First-principles data

PBEsol gives Cs2BiF6 (P-3m1) an enthalpy of formation of -2.47 eV atom⁻¹.
r2SCAN gives Sr₃CaAg₈Al₈ (I4mm, #107) an enthalpy of formation of -0.25 eV atom⁻¹.
WC predicts that MgRh2Al (P4/mmm) (remark: doubtful: it includes the strain energy of another functional's geometry) has an enthalpy of formation of -0.81 eV atom⁻¹.
MACE-MPA-0 (machine-learned potential) predicts that RhCo3 (P4/mmm) has an enthalpy of formation of 0.06 eV atom⁻¹.